Task: estimate the PET-OMat-S (machine-learned potential) result for CsKGe2P2 in P3m1.
Answer: lowest optical phonon at the zone centre (negative if imaginary) 47.13 cm⁻¹

Task: estimate the MACE-MPA-0+D3(BJ) (machine-learned potential) result for BiPOS2 in P4/nmm.
Answer: lowest optical phonon at the zone centre (negative if imaginary) -331.4 cm⁻¹